Calculated properties

NiEuGe (P21/c) by DFT-r2SCAN -> magnetic moment 2.3 μB per atom
CaSr2Br6 (R-3) by r2SCAN+rVV10 -> magnetic moment 0.0 μB per atom
TiLaGe3 (P63/mmc) by DFT-r2SCAN -> magnetic moment 0.0 μB per atom
BaAg2Hg2S4 (P4/nbm) by DFT-r2SCAN -> magnetic moment 0.0 μB per atom